Q: What does BEEF-vdW on rev-vdW-DF2 geometries give for an ordered monolayer of the carboxylic acid C12H24O2 (R-COOH → RCOO* + ½ H2, R = undecyl) on Cu(100) (clean surface) (grafting density 3.94 molecules/nm², 1 per simulation cell) (remark: this kind of calculation missed its lab check; such changes were mostly too negative)?
A: The work-function modification Δϕ due to the coating is -0.68 eV.